{"compound": "K4NaBa", "space_group": "P4mm", "method": "revTPSS", "mass per unit volume [g cm⁻³]": 1.32, "density of states at the Fermi energy [per eV per atom]": 0.90}
{"compound": "YNb3O6", "space_group": "P6322", "method": "r²SCAN", "mass per unit volume [g cm⁻³]": 6.03, "energy relative to competing phases [meV/atom]": -26, "atomization energy per atom [eV/atom]": 7.02}
{"compound": "NaBi3S4", "space_group": "C2/m", "method": "r2SCAN+rVV10", "mass per unit volume [g cm⁻³]": 6.65, "energy relative to competing phases [meV/atom]": 157, "atomization energy per atom [eV/atom]": 3.11, "density of states at the Fermi energy [per eV per atom]": 0.37}
{"compound": "LiPd2Al4", "space_group": "R3m", "method": "r²SCAN", "mass per unit volume [g cm⁻³]": 5.03, "energy relative to competing phases [meV/atom]": 144, "density of states at the Fermi energy [per eV per atom]": 0.36}
{"compound": "LaWB4", "space_group": "Cmmm", "method": "r²SCAN", "mass per unit volume [g cm⁻³]": 8.73, "energy relative to competing phases [meV/atom]": 37, "atomization energy per atom [eV/atom]": 6.59, "density of states at the Fermi energy [per eV per atom]": 0.03}
{"compound": "Ti3Ni2Al", "space_group": "Fd-3m", "method": "PBEsol", "mass per unit volume [g cm⁻³]": 5.69, "density of states at the Fermi energy [per eV per atom]": 1.79}
{"compound": "Pd12P2H5", "space_group": "P4mm", "method": "r²SCAN", "mass per unit volume [g cm⁻³]": 10.02, "energy relative to competing phases [meV/atom]": 26, "atomization energy per atom [eV/atom]": 3.81, "density of states at the Fermi energy [per eV per atom]": 0.29}
{"compound": "Fe3Co2NiSi2", "space_group": "P-4m2", "method": "r²SCAN", "mass per unit volume [g cm⁻³]": 7.52, "energy relative to competing phases [meV/atom]": 29, "atomization energy per atom [eV/atom]": 5.03, "density of states at the Fermi energy [per eV per atom]": 0.47}
{"compound": "Na6AgF12", "space_group": "P-1", "method": "r²SCAN", "mass per unit volume [g cm⁻³]": 3.07, "energy relative to competing phases [meV/atom]": 33, "atomization energy per atom [eV/atom]": 3.17}
{"compound": "germanane (germanium monohydride)", "space_group": "P-3m1", "method": "r2SCAN+rVV10", "mass per unit volume [g cm⁻³]": 3.57, "energy relative to competing phases [meV/atom]": 111, "atomization energy per atom [eV/atom]": 3.09}
{"compound": "BiSb4S8", "space_group": "F-43m", "method": "r2SCAN+rVV10", "mass per unit volume [g cm⁻³]": 4.35, "energy relative to competing phases [meV/atom]": 155, "atomization energy per atom [eV/atom]": 3.13, "density of states at the Fermi energy [per eV per atom]": 0.72}
{"compound": "1T-niobium disulfide", "method": "vdW-DF-cx", "mass per unit volume [g cm⁻³]": 4.69, "energy relative to competing phases [meV/atom]": 39, "density of states at the Fermi energy [per eV per atom]": 0.55, "experiment": "NbS2 (rhombohedral, R3m): density = 4.4 g/cm³ (298 K)"}
{"compound": "Y2Sc4O9", "space_group": "P63cm", "method": "r²SCAN", "mass per unit volume [g cm⁻³]": 4.31, "energy relative to competing phases [meV/atom]": 59, "atomization energy per atom [eV/atom]": 7.13}
{"compound": "HfAl2Si", "space_group": "I4/mmm", "method": "r²SCAN", "mass per unit volume [g cm⁻³]": 6.66, "energy relative to competing phases [meV/atom]": 34, "atomization energy per atom [eV/atom]": 4.98, "density of states at the Fermi energy [per eV per atom]": 0.36}
{"compound": "MgAl2SiN4", "space_group": "Pnma", "method": "r2SCAN+rVV10", "mass per unit volume [g cm⁻³]": 3.20, "energy relative to competing phases [meV/atom]": 20, "atomization energy per atom [eV/atom]": 5.70}
{"compound": "TiNiPb", "space_group": "P-4m2", "method": "PBEsol", "mass per unit volume [g cm⁻³]": 9.82, "energy relative to competing phases [meV/atom]": 49}
{"compound": "MgZn3Sb4", "space_group": "P21", "method": "r²SCAN", "mass per unit volume [g cm⁻³]": 5.78, "energy relative to competing phases [meV/atom]": 32, "atomization energy per atom [eV/atom]": 2.18}
{"compound": "BaNiO2", "space_group": "P6/mmm", "method": "r2SCAN+U", "mass per unit volume [g cm⁻³]": 6.10, "energy relative to competing phases [meV/atom]": 112}
{"compound": "HfMo2N4", "space_group": "Pnnm", "method": "r²SCAN", "mass per unit volume [g cm⁻³]": 8.99, "atomization energy per atom [eV/atom]": 6.35, "density of states at the Fermi energy [per eV per atom]": 0.007}
{"compound": "La6AuIn2", "space_group": "P-62m", "method": "PBEsol", "mass per unit volume [g cm⁻³]": 7.69, "energy relative to competing phases [meV/atom]": 28, "density of states at the Fermi energy [per eV per atom]": 1.19}
{"compound": "SrY3Te4", "space_group": "Pm-3m", "method": "r2SCAN+rVV10", "mass per unit volume [g cm⁻³]": 5.89, "energy relative to competing phases [meV/atom]": 78, "atomization energy per atom [eV/atom]": 4.72, "density of states at the Fermi energy [per eV per atom]": 0.51}
{"compound": "CsGaSnTe4", "space_group": "P4/n", "method": "r2SCAN+rVV10", "mass per unit volume [g cm⁻³]": 4.86, "atomization energy per atom [eV/atom]": 3.04}
{"compound": "zirconium difluoride", "space_group": "P-1", "method": "r²SCAN", "mass per unit volume [g cm⁻³]": 5.19, "energy relative to competing phases [meV/atom]": 112, "atomization energy per atom [eV/atom]": 5.74}
{"compound": "Hf3ZrNb2Al2", "space_group": "Pmmm", "method": "r²SCAN", "mass per unit volume [g cm⁻³]": 9.25, "energy relative to competing phases [meV/atom]": 56, "atomization energy per atom [eV/atom]": 5.83, "density of states at the Fermi energy [per eV per atom]": 0.70}